Calculated properties

We ran r²SCAN+rVV10 shifted to the HSE06 gap on Tl2HBr3 (C2/c) and found that its E_onset (direct absorption, α = 1/μm) is 3.45 eV, its calculated absorption onset relative to the band gap is 0.14 eV, its E_onset (direct absorption, α = 10/μm) is 4.12 eV, its absorption coefficient at 589 nm from direct transitions is 0.00 per μm and its theoretical maximum power conversion efficiency of a 0.5 μm thick solar cell from direct absorption is 1.5 %.
When PbFr6F8 (R-3, rhombohedral) is calculated with DFT (r2SCAN), the formation energy relative to the convex hull is 39 meV per atom, the D_calc is 6.96 g/cm^3 and the ΔHf (incl. SOC) is -2.673 eV per atom.
When Au3RbCs2 (P4/mmm, tetragonal) is calculated with DFT (r2SCAN), the formation energy per atom is -0.34 eV per atom.
When Rb2TeI2Br4 (I4/mmm) is calculated with r²SCAN+rVV10, the nearest-neighbour bond length d(Te–Br) is 2.71 Å, the nearest-neighbour bond length d(Te–I) is 2.93 Å and the nearest-neighbour bond length d(Rb–I) is 3.86 Å.
We ran DFT (r2SCAN) on Hf2Ni3Zn2 (R-3m) and found that its Hf 5d partial density of states at the Fermi level per eV per Hf atom is 0.54, its Ni 3d partial density of states at the Fermi level per eV per Ni atom is 0.37 and its Zn 3d partial density of states at the Fermi level per eV per Zn atom is 0.005.
When C10H10CuN2O4 (P-1, triclinic) is calculated with hybrid DFT (HSE06), the maximum absolute local magnetic moment on Cu (atomic-sphere integration) is 0.75 μ_B.
When Bi2PtZr6 (P-62m, hexagonal) is calculated with DFT (r2SCAN), the product of resistivity and electron mean free path along the least favourable axis is 59.5 ×10⁻¹⁶ Ω m².
We ran DFT (r2SCAN) on CuRb4F7 (C2/m, monoclinic) and found that its number of electrons in occupied 4p states per Rb atom is 6.0, its centre of gravity of the occupied Rb 4p states with respect to the top of the valence band is -7.62 eV, its number of electrons in occupied 3d states per Cu atom is 8.7, its centre of gravity of the occupied Cu 3d states with respect to the top of the valence band is -3.89 eV, its number of electrons in occupied 2p states per F atom is 5.7 and its centre of gravity of the occupied F 2p states with respect to the top of the valence band is -1.67 eV.
We ran hybrid DFT (HSE06) on Cu3NbO4 (I-42m) and found that its calculated E_gap is 1.37 eV.
We ran r²SCAN shifted to the HSE06 gap on LaN (Pmmn, orthorhombic) and found that its refractive index along the a axis at 589 nm is 2.88, its refractive index for 589 nm light polarised parallel to the b-axis is 2.74 and its RI at 589 nm (along c) is 2.85.
We ran r²SCAN+U on UCuCl5 (C2/c, monoclinic) and found that its site-projected magnetic moment of Cu is -0.06 μ_B and its site-projected magnetic moment of U is 1.93 μ_B.
When Ga9Pd3La (C2/m, monoclinic) is calculated with DFT (r2SCAN), the EFG tensor eigenvalue Vzz for La is -4.55 ×10²¹ V/m², the asymmetry parameter η of the La EFG tensor is 0.42, the absolute value of the nuclear quadrupole coupling constant of lanthanum is 22.6 MHz and the highest La NQR frequency is 4.77 MHz.
When C8H4BrN2OTl (P21/c) is calculated with r²SCAN+rVV10, the average net Bader charge per Tl atom is 0.79 e, the average net Bader charge per C atom is 0.19 e, the average net Bader charge per O atom is -0.71 e, the average net Bader charge per N atom is -0.90 e, the average net Bader charge per H atom is 0.08 e and the average net Bader charge per Br atom is -0.08 e.
When AgSbO3 (C2/m, monoclinic) is calculated with DFT (r2SCAN), the bulk modulus K is 99 GPa.
When Zn11ScSi (C2/m, monoclinic) is calculated with DFT (r2SCAN), the imaginary dielectric function ε2 (interband only) at 0.5 eV is 74, the imaginary dielectric function ε2 (interband only) at 0.75 eV is 53, the imaginary dielectric function ε2 (interband only) at 1 eV is 50, the imaginary dielectric function ε2 (interband only) at 1.25 eV is 53, the imaginary dielectric function ε2 (interband only) at 1.5 eV is 48 and the imaginary dielectric function ε2 (interband only) at 2 eV is 42.
We ran DFT (r2SCAN) on Sr2P6O17 (P2_1, monoclinic) and found that its average net Bader charge per Sr atom is 1.74 e, its average net Bader charge per P atom is 3.87 e and its average net Bader charge per O atom is -1.57 e.
We ran DFT (r2SCAN) on Dy3S4 (I-43d, cubic) and found that its D(EF) is 0.60 per eV per atom.
When CoCrAs (P-62m, hexagonal) is calculated with DFT (r2SCAN), the imaginary dielectric function ε2 (interband only) at 3 eV is 14 and the imaginary dielectric function ε2 (interband only) at 5 eV is 8.1.
When Cu8BaP4 (I4/m, tetragonal) is calculated with DFT (r2SCAN) (remark: metallic, and in good metals electrons carry most of the heat), the B/G is 2.50, the longitudinal sound velocity is 4.92 km s⁻¹, the S-wave velocity VS is 2.51 km s⁻¹, the mean sound velocity vm is 2.82 km s⁻¹, the Debye characteristic temperature is 339 K and the amorphous limit of the lattice thermal conductivity is 0.90 W m⁻¹ K⁻¹.
When InPdTi2 (P4/mmm, tetragonal) is calculated with DFT (r2SCAN), the spectral extent of optical hyperbolicity is 0.00 eV and the mean imaginary part of the interband dielectric function from 800 to 2500 nm is 32.
We ran hybrid DFT (HSE06) on C12H10Cl2N2O6 (P-1, triclinic) and found that its calculated E_gap is 3.90 eV.
When SrGe5 (Imma, orthorhombic) is calculated with DFT (r2SCAN), the EFG tensor eigenvalue Vzz for Sr is -3.66 ×10²¹ V/m², the asymmetry parameter η of the Sr EFG tensor is 0.06, the absolute value of the nuclear quadrupole coupling constant of strontium is 27.0 MHz and the highest Sr NQR frequency is 4.49 MHz.
We ran DFT (r2SCAN) on Sc6TcO12 (R-3) and found that its formation energy per atom is -3.34 eV per atom.
When RhLa2Ge2 (C2/m, monoclinic) is calculated with DFT (r2SCAN), the bare Drude plasma energy is 2.56 eV, the minimum unscreened ħω_p over polarizations is 1.78 eV, the energy of the lowest plasmon mode is 13.82 eV, the solar absorptance αs (opaque) is 50 %, the fraction of daylight transmitted by a 10-nm-thick film is 32 % and the spectral extent of optical hyperbolicity is 0.00 eV.
We ran r²SCAN+rVV10 on rock-salt MnTe and found that its formation energy relative to the convex hull is 57 meV per atom, its cohesion energy is 3.49 eV per atom, its D_calc is 6.24 g/cm^3 and its ΔHf (incl. SOC) is -0.501 eV per atom. When MnTe (P63/mmc) is measured, the cohesive energy is 585 kJ/mol (heats of formation) and the formation enthalpy is -26.6 kcal/mol (298 K, calorimetry). When MnTe (hexagonal, P63/mmc) is measured, the density is 6 g/cm³ (298 K).
We ran hybrid DFT (HSE06) on YTaIr2Sb2 (Pmn21) and found that its calculated E_gap is 1.45 eV.
We ran DFT (r2SCAN) on In2Cu2Pd2TiZr (P-4m2, tetragonal) and found that its absolute value of the nuclear quadrupole coupling constant of titanium is 3.92 MHz, its highest Ti NQR frequency is 0.841 MHz, its EFG tensor eigenvalue Vzz for Pd is 0.50 ×10²¹ V/m², its asymmetry parameter η of the Pd EFG tensor is 0.52, its absolute value of the nuclear quadrupole coupling constant of palladium is 8.05 MHz and its highest Pd NQR frequency is 2.30 MHz.
We ran hybrid DFT (HSE06) on SrAs2O4 (C2/m, monoclinic) and found that its calculated Eg^dir is 5.01 eV and its calculated E_gap with SO coupling is 4.94 eV.
We ran DFT (r2SCAN) on Ir2MgSr2 (Immm, orthorhombic) and found that its Sr 4d partial density of states at the Fermi level per eV per Sr atom is 0.26 and its Ir 5d partial density of states at the Fermi level per eV per Ir atom is 0.74.
We ran DFT (r2SCAN) on SrMgAu2Ga (I-4m2) and found that its average net Bader charge per Sr atom is 1.44 e, its average net Bader charge per Mg atom is 1.53 e, its average net Bader charge per Au atom is -1.53 e and its average net Bader charge per Ga atom is 0.10 e.
When Ga6Cu6La (Immm, orthorhombic) is calculated with DFT (r2SCAN), the imaginary dielectric function ε2 (interband only) at 3 eV is 14 and the imaginary dielectric function ε2 (interband only) at 5 eV is 8.4.
When Y2Zn2Ga (C2/m) is calculated with DFT (r2SCAN), the number of electrons in occupied 4d states per Y atom is 2.3, the occupied Y 4d band centre relative to EF is -1.72 eV, the number of electrons in occupied 3d states per Zn atom is 9.9, the occupied Zn 3d band centre relative to EF is -7.27 eV, the number of electrons in occupied 4s states per Ga atom is 1.3 and the occupied Ga 4s band centre relative to EF is -6.54 eV.